[HSE06] monoclinic HfO2 (P21/c), F on O's site next to Lu on Hf's site, charge +1, spin 1/2, on the O site with 3 Hf at a mean 2.08 Å, about C1 symmetry, nucleus: Hf with 7 O at 2.06 to 2.18 Å, 2.13 Å from the atom with the most spin: spin density integrated over the atom's Voronoi cell = -0.019 electrons, PAW-sphere s spin population of the atom = -0.001 electrons, site-projected net spin of p character (PAW sphere) = -0.001 electrons, Nd↑ − Nd↓ in the atom's PAW sphere = -0.019 electrons
[ωB97M-V/SMD//B3LYP-D4] H2O, assisted by H3PO4, cleaving the Si-Si bond of SiHF-Si in water on an edge of a ten-atom silicon cluster capped with H modelling a (100) surface, plus 3 explicit H2O, etchant conc. 1 M, proceeding associatively (remark: this method missed its lab check): in vacuo electronic energy contribution to the free energy of activation at 25 °C = 65.4 kJ/mol, implicit-solvent correction to the activation free energy at 25 °C = -23.9 kJ/mol, zero-point energy contribution to the Gibbs free energy of activation at 25 °C = -10.0 kJ/mol, thermal enthalpy contribution to ΔG‡ at 25 °C = -1.8 kJ/mol, entropic component of the activation free energy (−TΔS, 25 °C) = 61.0 kJ/mol